Computed values

Rh₄CuGe₂ [R3̄m] was studied in r²SCAN, where its reflectance at a wavelength of 450 nm equals 43 %, its reflectance at a wavelength of 550 nm equals 53 %, its reflectance at a wavelength of 633 nm equals 52 % and its reflectance at a wavelength of 650 nm equals 52 %.